Calculated properties

compound, system, functional, remark, shortest Zr-Al distance from the solute [Å], shortest Zr-Cu distance from the solute [Å], Voronoi volume of the Zr solute [Å³]
Zr on Cu sites at the (211) twin boundary in θ-CuAl2, "most stable site, one solute atom per 0.74 nm²", r2SCAN meta-GGA, "a lower, rearranged form isn't counted", 2.73, 3.15, 18.1